Calculated properties

We ran r²SCAN+rVV10 on a vanadium-on-As substitution in monoclinic As2Te3 (on the 4i site with 6 Te neighbours at a mean 2.87 Å) and found that its Bader charge on V for defect charge state q = 0 is 1.17 e and its Bader charge on V for defect charge state q = -1 is 1.07 e. When the step HF* → F* + H* on the Si-terminated Mo3Si(110) surface with a F precoverage of 17.7 nm⁻² (1.35 nm² cell) is calculated with optB88-vdW//rev-vdW-DF2 (remark: the same calculation in rev-vdW-DF2 missed its lab check on clean surfaces' barriers; the surface itself rearranges; the layer rearranges into a higher form than its reference, and a lower one may exist; the barrier may be too high, as the path starts above the reactants' lowest state), the E_TS − E(separately adsorbed products) is 1.81 eV. When AlN(10-10), with one NH2 on each top Al and one H on each top N, after replacing 2.2 NH2 per nm² by Br (0.93 nm² cell) is calculated with r²SCAN+rVV10, the ΔE_vac vs. the unmodified surface (referenced to the potential deep in the slab) is 0.96 eV. When the Re_Si defect in zinc-blende SiGe (an ordered alloy, charge 0, spin 1/2, about D2d symmetry, nucleus: Ge with 4 Si at 2.40 Å, 6.05 Å from the atom with the most spin, mean of 4 alike) is calculated with r²SCAN on HSE06 geometries, the net unpaired spin inside the atomic Voronoi polyhedron is -0.003 electrons. When an ordered monolayer of the carboxylic acid C5H10O2 (R-COOH → RCOO* + H*, R = butyl, H* on a surface anion) on pristine (110) surface of rutile SnO2 (4.66 molecules per nm², 2 per cell) is calculated with rev-vdW-DF2 (remark: this kind of calculation missed its lab check; sensitive to the slab's thickness; such changes were mostly too negative; not every molecule is bonded to the surface; protons moved, so the layer isn't quite the equation's product), the work function shift relative to the uncoated surface, from the vacuum potential step in the absence of band bending is -2.12 eV. We ran HSE06 on an O-vacancy defect near the HfO2(100) (orthorhombic)/SiO2 (amorphous) interface (0.6 Å into the amorphous SiO2 from interface 1, at a site bonded to 1 Hf + 1 Si) (remark: one site in one model; a metastable level; this method missed its lab check) and found that its ε(+2/+1) − E_VBM (orthorhombic HfO2) is 4.13 eV, its depth of the (+2/+1) trap level below the conduction band edge of orthorhombic HfO2 is 1.90 eV, its +2/+1 trap level above the valence band edge of amorphous SiO2 is 4.68 eV, its E_CBM(a-SiO2) − ε(+2/+1) is 2.79 eV, its ε(+1/0) − E_VBM (orthorhombic HfO2) is 2.76 eV and its depth of the (+1/0) trap level below the conduction band edge of orthorhombic HfO2 is 3.27 eV. We ran HSE06 ΔSCF on r²SCAN+rVV10 geometries on a Zr atom (bonded to 4 N, and to F of the surface) of intact adsorbed Zr(NMe2)4 on F-terminated α-cristobalite SiO2(101) (4.9 F/nm²) (coverage 0.61 per nm²) (remark: its lab check passed, but had no case like this; its calibration, in a metal, may not carry over; at best metastable, as a reacted form is lower; less sure for a transition metal in a compound) and found that its Zr 3d5/2 binding energy (referenced to the vacuum level of the adsorbate-free surface, calibrated to one measured line) is 186.44 eV. When the band of the symmetric C-H stretch of CH3 bonded to Ir (one mode per cell) at the reacting site after the step Pt(MeCp)Me3 → Pt(MeCp)Me2* + Me* on bare iridium (111) substrate (1.0 nm² cell) is calculated with r²SCAN+rVV10 (remark: other bonds also changed, which the equation doesn't show; the product may have lower forms), the mean length of the bonds involved in the stretch is 1.093 Å and the Cartesian force constant of the bonded pair projected onto the bond axis is 29.9 eV/Å².